{"compound": "Cu3GeO2(PO4)2", "space_group": "P21/m", "method": "DFT (r2SCAN)", "hole eff. mass (2° from c) [mₑ]": 6.9, "hole eff. mass (b direction) [mₑ]": 11, "hole effective mass at 2 degrees from the direction perpendicular to the bc plane [mₑ]": 36}
{"compound": "trigonal MnPtIrO6", "space_group": "P-31c, No. 163", "method": "r²SCAN+U", "volume magnetization μ_0M [T]": 0.23, "spin polarization of the density of states at the Fermi level [%]": 100}
{"compound": "hexagonal IrNb3Te6", "space_group": "P6322, No. 182", "method": "DFT (r2SCAN)", "shortest Ir–Te distance [Å]": 2.70, "shortest Nb–Te distance [Å]": 2.79}
{"compound": "triclinic C20H20F6PS12", "space_group": "P1, No. 1", "method": "r²SCAN+rVV10", "visible light transmission (VLT) through a 10 nm film [%]": 92, "energy width ΔE of the hyperbolic window [eV]": 0.20, "⟨ε_2^inter⟩ (800–2500 nm)": 1.2}
{"compound": "rhombohedral Ag6In", "space_group": "R-3, No. 148", "method": "DFT (r2SCAN)", "4d orbital population per Ag atom (occupied states)": 9.9, "centre of gravity of the occupied Ag 4d states with respect to the Fermi energy [eV]": -4.82, "5s orbital population per In atom (occupied states)": 1.3, "centre of gravity of the occupied In 5s states with respect to the Fermi energy [eV]": -5.98, "5p orbital population per In atom (occupied states)": 2.6, "centre of gravity of the occupied In 5p states with respect to the Fermi energy [eV]": -3.50}
{"compound": "tetragonal HfPdAu", "space_group": "I4mm, No. 107", "method": "DFT (r2SCAN)", "worst-axis resistivity scaling figure of merit ρ_0 × λ [×10⁻¹⁶ Ω m²]": 18.8}
{"compound": "rhombohedral Cs3VBr6", "space_group": "R-3c, No. 167", "method": "r²SCAN+U+rVV10", "density-of-states mass of conduction electrons [mₑ]": 8.5, "conduction band effective density of states N_c at 300 K [cm^-3]": 6.3e+20, "energy difference from the first conduction band to the next with the same spin [eV]": 0.00, "absolute energy difference between the majority- and minority-spin conduction band edges [eV]": 1.24, "hole effective mass [mₑ]": 13, "density-of-states mass m_d* for holes [mₑ]": 10}
{"compound": "monoclinic InGaSn3", "space_group": "P21/m, No. 11", "method": "DFT (r2SCAN)", "elastic constant C44 [GPa]": 11.7, "elastic constant C55 [GPa]": 7.1, "elastic constant C66 [GPa]": 4.3, "elastic constant C15 [GPa]": -3.0, "elastic constant C25 [GPa]": 4.3, "elastic constant C35 [GPa]": -0.4}